First-principles data

Task: estimate the r2SCAN+D4 result for CsCaP (space group P4/nmm, No. 129) (under biaxial strain of +1% in the (001) plane).
Answer: E(ε) − E(0) 1.002 meV per atom and mean in-plane stress (negative in compression) 0.460 GPa

Q: What does r²SCAN give for Na3Li3TePo2 (space group Imm2) (+2.25% uniaxial strain along [001])?
A: The E(ε) − E(0) is 1.363 meV per atom and the applied uniaxial stress (σ > 0 for tension) is 0.668 GPa.

Task: estimate the TM result for Cs3PS3 (space group R3m) (+0.75% uniaxial strain along [1-100]).
Answer: E(ε) − E(0) 0.103 meV per atom and applied uniaxial stress (σ > 0 for tension) 0.160 GPa

Task: estimate the r²SCAN result for Cu2ZnSnSe4 (space group I-42m) (-1.6% uniaxial strain along [110]).
Answer: E(ε) − E(0) 1.384 meV per atom and applied uniaxial stress (σ > 0 for tension) -1.213 GPa

Q: What does DFT-LDA give for Al3P2Sb (space group I-4m2, No. 119) ((001) biaxial strain, ε∥ = +2%, ε⊥ = 0)?
A: The E(ε) − E(0) is 9.134 meV per atom and the mean in-plane stress (negative in compression) is 3.194 GPa.

Task: estimate the r²SCAN result for silver aluminum sulfide (space group P3m1, No. 156) ((11-20) biaxial strain, ε∥ = -2.4%, ε⊥ = 0).
Answer: E(ε) − E(0) 15.28 meV per atom and mean in-plane stress (negative in compression) -5.857 GPa

Task: estimate the MACE-MPA-0 (machine-learned potential) result for Ti3Pd5 (space group P4/mmm, No. 123) (under biaxial strain of +3% in the (001) plane).
Answer: E(ε) − E(0) 19.31 meV per atom and mean in-plane stress (negative in compression) 6.425 GPa

Q: What does GGA-PBEsol give for Al2TeSe4 (space group I4/m, No. 87) (under biaxial strain of -1% in the (001) plane)?
A: The E(ε) − E(0) is 0.859 meV per atom and the mean in-plane stress (negative in compression) is -0.491 GPa.

Q: What does GGA-PBEsol give for Al3PSb2 (space group P3m1) (+1.6% uniaxial strain along [0001])?
A: The E(ε) − E(0) is 2.169 meV per atom and the applied uniaxial stress (σ > 0 for tension) is 1.693 GPa.

Q: What does vdW-DF-cx give for HfTi2S6 (space group P-31m, No. 162) (under biaxial strain of -0.5% in the (0001) plane)?
A: The E(ε) − E(0) is 0.565 meV per atom and the mean in-plane stress (negative in compression) is -0.938 GPa.

Q: What does PET-OMat-S (machine-learned potential) give for Fe3Si (space group Fm-3m) (-2.4% uniaxial strain along [001], other dimensions held)?
A: The E(ε) − E(0) is 5.648 meV per atom and the applied uniaxial stress (σ > 0 for tension) is -7.206 GPa.

Task: estimate the SevenNet-l3i5+D3(BJ) (machine-learned potential) result for Mg2ZnN2 (space group I4/mmm, No. 139) (under biaxial strain of -2.4% in the (100) plane).
Answer: E(ε) − E(0) 13.92 meV per atom and mean in-plane stress (negative in compression) -8.198 GPa

Task: estimate the PET-OMAD-S+D3(BJ) (machine-learned potential) result for indium monoxide (space group I4/mmm, No. 139) (under biaxial strain of +1% in the (001) plane).
Answer: E(ε) − E(0) 1.814 meV per atom and mean in-plane stress (negative in compression) 1.595 GPa

Q: What does GFN1-xTB (tight binding) give for GeSi2 (space group I4_1/amd, No. 141) (uniaxially strained by +1% along [100])?
A: The E(ε) − E(0) is 0.783 meV per atom and the applied uniaxial stress (σ > 0 for tension) is 1.068 GPa.

Task: estimate the r²SCAN result for SrMg2Bi2 (space group I4/mmm, No. 139) (under biaxial strain of +1% in the (001) plane).
Answer: E(ε) − E(0) 1.527 meV per atom and mean in-plane stress (negative in compression) 0.773 GPa

Q: What does r2SCAN+D3(BJ) give for 3R-WS2 (space group R3m) (+1.5% shear strain between [1-100] and [11-20])?
A: The E(ε) − E(0) is 1.257 meV per atom and the stress in shear is 1.485 GPa.

Task: estimate the optB88-vdW result for MgHg2ZnTe4 (space group P3m1, No. 156) (applied [11-20]–[0001] shear of +2.25%).
Answer: E(ε) − E(0) 0.504 meV per atom and stress in shear 0.216 GPa

Q: What does PBEsol+D3 give for Al3PAs2 (space group I-4m2, No. 119) (under biaxial strain of +1% in the (001) plane)?
A: The E(ε) − E(0) is 1.475 meV per atom and the mean in-plane stress (negative in compression) is 1.085 GPa.

Q: What does PET-MAD-S 1.6 (machine-learned potential) give for Tl2H2I3Br (space group Fmm2, No. 42) (under biaxial strain of +0.5% in the (001) plane)?
A: The E(ε) − E(0) is 0.144 meV per atom and the mean in-plane stress (negative in compression) is 0.141 GPa.

Task: estimate the DFT-LDA result for cubic diamond (carbon) (applied [001]–[110] shear of +2.25%).
Answer: E(ε) − E(0) 5.164 meV per atom and stress in shear 13.35 GPa

Q: What does N12 give for InAl3SbAs3 (space group P3m1, No. 156) (under biaxial strain of -3% in the (10-10) plane)?
A: The E(ε) − E(0) is 18.90 meV per atom and the mean in-plane stress (negative in compression) is -4.066 GPa.

Task: estimate the GGA-PBEsol result for Cs2Pb2I2Cl3Br (space group Amm2, No. 38) (applied [100]–[001] shear of +3.6%).
Answer: E(ε) − E(0) 0.709 meV per atom and stress in shear 0.168 GPa

Q: What does MS2 give for CdAlSbSe (space group R3m) (-3% biaxial strain in the (0001) plane)?
A: The E(ε) − E(0) is 17.77 meV per atom and the mean in-plane stress (negative in compression) is -3.376 GPa.

Q: What does vdW-DF-C09 give for IGZO (space group R3m, No. 160) ((0001) biaxial strain, ε∥ = +2%, ε⊥ = 0)?
A: The E(ε) − E(0) is 10.52 meV per atom and the mean in-plane stress (negative in compression) is 6.644 GPa.

Task: estimate the GGA-PBEsol result for GaAl4P2As3 (space group I-4m2, No. 119) (uniaxially strained by +1.5% along [110]).
Answer: E(ε) − E(0) 1.211 meV per atom and applied uniaxial stress (σ > 0 for tension) 1.208 GPa

Task: estimate the vdW-DF3-opt1 result for AlSiCN (space group P3m1, No. 156) ((11-20) biaxial strain, ε∥ = +3%, ε⊥ = 0).
Answer: E(ε) − E(0) 28.38 meV per atom and mean in-plane stress (negative in compression) 13.83 GPa

Q: What does GGA-PBEsol give for KTl2InBr4 (space group P2/m, No. 10) (under biaxial strain of -2.4% in the (100) plane)?
A: The E(ε) − E(0) is 2.071 meV per atom and the mean in-plane stress (negative in compression) is -0.397 GPa.

Task: estimate the r²SCAN result for RbKLi2Se2 (space group P4mm, No. 99) (under biaxial strain of -1.5% in the (110) plane).
Answer: E(ε) − E(0) 2.132 meV per atom and mean in-plane stress (negative in compression) -0.924 GPa

Q: What does GGA-PBEsol give for cooperite (platinum(II) sulfide) (under uniaxial strain of +2% in the [100] direction, other dimensions fixed)?
A: The E(ε) − E(0) is 4.698 meV per atom and the applied uniaxial stress (σ > 0 for tension) is 4.055 GPa.

Task: estimate the r²SCAN result for MgZnPb2As4 (space group I-4, No. 82) (under uniaxial strain of +2.4% in the [100] direction, other dimensions fixed).
Answer: E(ε) − E(0) 3.406 meV per atom and applied uniaxial stress (σ > 0 for tension) 1.620 GPa

Task: estimate the r2SCAN+D3(BJ) result for 2H β-gallium selenide (under uniaxial strain of +1.5% in the [1-100] direction, other dimensions fixed).
Answer: E(ε) − E(0) 1.753 meV per atom and applied uniaxial stress (σ > 0 for tension) 1.502 GPa

Q: What does PET-OMAD-S (machine-learned potential) give for ScBiS3 (space group R3c) (-0.8% uniaxial strain along [1-100])?
A: The E(ε) − E(0) is 0.302 meV per atom and the applied uniaxial stress (σ > 0 for tension) is -0.500 GPa.